r2SCAN+D3(BJ) gives ScTeCl [Pmmn, #59] a theoretical energy band gap of 0.67 eV.
DFT-LDA predicts that WMoLu2N6 [R3, #146] has a theoretical energy band gap of 1.37 eV.
GGA-PBEsol predicts that Sn3Ge4Si3 [Imm2] (+1.5% biaxial strain in the (001) plane) has a theoretical energy band gap of 0.00 eV.
DD-r2SCANH predicts that C2H3P [Cmc21] (at 4.5 GPa) has a theoretical energy band gap of 4.21 eV.
HSE gives LaNaK2F6 [I4/m, #87] (+1.5% equibiaxial strain in (001)) a theoretical energy band gap of 8.14 eV.
TPSS gives Ta2Bi2O7 [Fd-3m, #227] a theoretical energy band gap of 0.00 eV.
HSE predicts that β-zinc pyrophosphate [C2/m, #12] has a theoretical energy band gap of 5.94 eV.
GW (G0W0 from PBEsol) gives PbIn2F4 [I4/mmm, #139] a theoretical energy band gap of 2.32 eV.
MN12-SX predicts that MgK2Cl2I2 [I4/mmm, #139] (at a pressure of 2 GPa) has a theoretical energy band gap of 5.09 eV.
HSE06+D3(BJ) gives C4H8N10O8 [P-1, #2] (at a pressure of 1.5 GPa) a theoretical energy band gap of 3.67 eV.
B1WC gives ZnMg3S4 [P-43m, #215] a theoretical energy band gap of 3.94 eV.
DD-r2SCANH predicts that Rb2ZrI3Br3 [R-3m] (at 1 GPa) has a theoretical energy band gap of 3.64 eV.
vdW-DF-cx predicts that Sn2ZrHf2Se10 [P-3m1, #164] has a theoretical energy band gap of 0.43 eV.
r2SCAN+rVV10 predicts that VCr2CdO6 [R3, #146] (uniaxial strain ε = +3% along [11-20]) (remark: doubtful: the cells may differ in a second way, such as a distortion that only some of them made, so their differences needn't come from the stated change) has a theoretical energy band gap of 0.45 eV.
BEEF-vdW gives NiCo5Al2 [I4/mmm, #139] (cell parameters taken from Fe2Co5Ni) a theoretical energy band gap of 0.00 eV.
HSE06+D3(BJ) gives Sn2SSe3 [C2/m] (C2/m order with 39% unlike pairs) a theoretical energy band gap of 2.41 eV.